DFT results

Task: estimate the DFT-HSE06 result for CsTlLi2Sn2S4 [Cm] (remark: doubtful: it relaxed to a cell whose proportions differ from the given one's by over 8%).
Answer: calculated bandgap 1.97 eV

Task: estimate the DFT-HSE06 result for ordered In0.75Al0.25As0.5Sb0.5 [Cmm2].
Answer: unit-cell edge length a 8.775 Å, unit-cell parameter b 8.821 Å, lattice parameter c 6.227 Å, volumetric mass density 5.270 g/cm3, mean nearest-neighbour (NN) spacing 2.614 Å and minimum first-shell distance around As 2.518 Å